Calculated properties

crystal & symmetry & system & functional & result \\
\hline
BeCd3S2Se2 & R3m & on the lattice of BeZn3S2Se2 & HLE16 & effective mass of electrons 0.26 m0 \\
Hf$_2$Zr$_2$C$_2$SeS & P3m1 & P3m1 configuration, 5% heteroatomic pairs & PET-OMat-S (machine-learned potential) & atomic volume 15.8 A^3/atom \\
Cs$_2$MgMnAg$_2$S$_4$ & C222 & - & PBEsol & photon energy at which the absorption coefficient reaches 10 μm⁻¹ 2.759 eV; reflectivity at 589 nm 21.78 %; n at 589 nm 2.744; extinction coefficient κ (λ = 589 nm) 0.116; n at 193 nm 1.695; extinction coefficient κ (λ = 193 nm) 1.450 \\
W$_3$NbSe$_8$ & P$\bar{6}$m2 & - & r2SCAN-L & DOS near E$_F$ (about ±0.4 eV) 0.239 states/eV per atom \\